r2SCAN meta-GGA gives NbV5Mo2 [I4/mmm] a C44 of 41.1 GPa and a C66 of 44.3 GPa.

r2SCAN+U predicts that Cu3Ni4ZrO12 [Im-3] has a C44 of 74.5 GPa.

r2SCAN+U gives HoVO3 [P21/c] a C11 of 333 GPa, a C12 of 118 GPa, a C13 of 144 GPa, a C22 of 305 GPa, a C23 of 168 GPa and a C33 of 357 GPa.

r2SCAN meta-GGA gives Nb2S3 [C2/m] a C22 of 203 GPa.